Crystal; Space group; System; Theory; Remark; Result
Hf5Fe4Zn; P4/mmm; -; CHGNet 0.3.0 (machine-learned potential); -; volume 16.0 Å³/atom
TaNb4Ga3; I4/mcm; (101) surface, 6.8 Å film; DFT (r2SCAN); -; "mean distance to the nearest neighbour 2.672 Å; distance between the film's outermost nuclei 5.663 Å; shortest distance between two atoms 2.592 Å"
YNbN₂(112̄0) surface; P6₃/mmc, hexagonal; film thickness 7.9 Å; HISS; doubtful; calculated smallest direct gap 0.270 eV
Co₄Ni; Immm, orthorhombic; -; DFT-PBEsol; -; formation energy 0.01 eV/atom
TaW4; I4/m; -; hybrid DFT (HSE06); -; density of states within about 0.2 eV of the Fermi level 0.295 states/eV per atom
KZnP; -; film, in (112̄0) orientation,, thickness: approx. 10 Å, indexing: ordered cell; HISS; -; calculated band gap 2.03 eV
TaIr₇; Fm3̄m, cubic; -; DFT (r2SCAN); -; lattice constant a 7.744 Å
Zr₂CoNiSb₂(110) surface; I4̄2d, tetragonal; film thickness 8.5 Å; DFT (LDA); -; work function 4.34 eV